| Formula | Case | Method | Smallest bond length between O of the adsorbate and Mo of the surface [Å] | r$_{max}$(O–C), adsorbate-internal bonds [Å] | d_C–H of the adsorbed species [Å] |
|---|---|---|---|---|---|
| HCOO on Mo(321) with 7.2 preadsorbed Cl atoms per nm² | 1.11 nm² surface supercell | rev-vdW-DF2 | 2.11 | 1.27 | 1.10 |